Calculated properties

## interstitial H in amorphous In-Si-O with an In/Si atomic ratio of 14/1, model 5 (152 atoms/cell)
DD-PBE0 + transition-state theory with r2SCAN prefactors results
remark: a learned potential made the glass; the activation energy is too high, to judge by measurements on In-Ga-Zn oxides
E_a(D) of the defect (q = +1, 100–400 °C): 1.31 eV
common logarithm of the pre-exponential diffusion constant D₀ in cm² s⁻¹, charge state +1, 100 to 400 °C: -1.7

## interstitial H in amorphous InGaZnO₄ (cooling rate of 270 × 10¹² K/s), model 5 (168 atoms/cell)
HSE06 (relaxed in HSE06) + transition-state theory with r2SCAN prefactors results
remark: a learned potential made the glass; the activation energy is too high, to judge by measurements
E_a(D) of the defect (q = +1, 100–400 °C): 0.88 eV
common logarithm of the pre-exponential diffusion constant D₀ in cm² s⁻¹, charge state +1, 100 to 400 °C: -2.2

## interstitial H in amorphous In-Ti-O with an In/Ti atomic ratio of 5/1, model 4 (155 atoms/cell)
HSE06 + transition-state theory with r2SCAN prefactors results
remark: a learned potential made the glass; the activation energy is too high, to judge by measurements on In-Ga-Zn oxides
E_a(D) of the defect (q = +1, 100–400 °C): 1.00 eV
common logarithm of the pre-exponential diffusion constant D₀ in cm² s⁻¹, charge state +1, 100 to 400 °C: -1.5